Simulation summary

formula	space group	case	functional	remark	substitution energy [eV]
niobium diboride	P-3m1	Cl-for-B substitution, 1 of 36 replaced	DFT-HSE06	doubtful: it includes the strain energy of another functional's geometry	9.1
TaMn2Si	Fm-3m	Ga-for-Si substitution, 1 of 8 replaced	PET-OMat-S (machine-learned potential)	-	0.9
K2P3	Fddd	Ba substituting for K (8-fold site), 1 in 16	MACE-MPA-0 (machine-learned potential)	-	-0.9
α-Sr2VO4	-	Gd-for-vanadium substitution, 1 of 5 replaced	DFT-PBEsol	-	0.1
stannite copper cadmium tin sulphide	I-42m	Au-for-Cu substitution, 1 of 8 replaced	DFT-r2SCAN	-	0.9
ZrIr2	I41/amd	Ta substituting for Zr, 1 in 8	DFT-PBEsol	-	0.3
HfW2RuO8	Cmm2	Cl-for-O substitution (site 1 of 4), 1 of 16 replaced	DFT (LDA)	doubtful: it includes the strain energy of another functional's geometry	3.1
Pb5CdS6	C2/m	Bi substituting for Pb (site 3 of 3), 1 in 15	BEEF-vdW	-	1.1
Sc3Rh2In3	P-62m	Sn-for-In substitution, 1 of 9 replaced	r2SCAN+SOC	doubtful: it includes the strain energy of another functional's geometry	-0.2
Fr2ScInBr6	Fm-3m	Zn substituting for In, 1 in 4	DFT-HSE06	doubtful: it includes the strain energy of another functional's geometry	1.4
BaAg2Sb2	Cmme	La-for-Ba substitution, 1 of 6 replaced	PET-OMat-S (machine-learned potential)	-	0.2
2Ha-tantalum(IV) selenide	-	C-for-Se substitution, 1 of 16 replaced	BEEF-vdW	-	2.1
Gd3InO6	Cmc21	Hg substituting for In, 1 in 4	DFT-r2SCAN	-	4.3
Zr5FeSb3	P63/mcm	Mn-for-Fe substitution, 1 of 4 replaced	SevenNet-l3i5 (machine-learned potential)	-	0.0
wurtzite gallium monophosphide	P63mc	Ir-for-Ga substitution, 1 of 18 replaced	DFT-PBEsol	-	1.8
CsSiTe3	Cc	Bi-for-Te substitution (site 2 of 6), 1 of 24 replaced	MS0	doubtful: it includes the strain energy of another functional's geometry	1.0
Al2SiO5	Pnnm	In substituting for Al (6-fold site), 1 in 8	DFT-HSE06	-	4.6
PdNiGe	P4/nmm	As-for-Ge substitution, 1 of 8 replaced	r2SCAN+SOC	doubtful: it includes the strain energy of another functional's geometry	0.4
beta′-Mg9Si5	-	Au-for-Si substitution (site 3 of 3), 1 of 10 replaced	DFT-r2SCAN	-	-0.6
TlCuPSe3	P21/c	In-for-Tl substitution, 1 of 8 replaced	r2SCAN+rVV10	-	0.4
Mg4In3	P63/m	Ag-for-Mg substitution (next to 9 In and 3 Mg), 1 of 16 replaced	DFT-HSE06	doubtful	0.1
vanadium disilicide	I4/mmm	Sn-for-Si substitution, 1 of 18 replaced	r2SCAN+SOC	-	2.1
wolframite-type magnesium wolframate	P2/c	Mn-for-W substitution, 1 of 4 replaced	DFT-PBEsol	-	5.0
Sr2Pt3AuGa4	C222	Al-for-Ga substitution (site 2 of 3), 1 of 12 replaced	PET-OMat-S (machine-learned potential)	-	-0.3